Formula	Space group	Case	Theory	Result
Ba3 O7 Ru2	I4/mmm	Cl_O center (site 2 of 3), Cl doping level: 14.3%	r2SCAN+D3(BJ)	electronic density of states near the Fermi level (within about 0.4 eV) 0.341 states/eV per atom; electron spin polarization in an energy window around E_F -51.72 %; net spin magnetization integrated over the cell 3.253 μ_B; largest local spin magnetic moment μ_spin 1.321 μ_B
Sn4S5	I4/m	-	r2SCAN	electronic density of states near the Fermi level (within about 0.2 eV) 0.382 states/eV per atom; Hill shear modulus 22.03 GPa; Hill-averaged Young's modulus 57.77 GPa; second-order elastic constant C11 89.51 GPa; second-order elastic constant C12 27.11 GPa; second-order elastic constant C13 30.23 GPa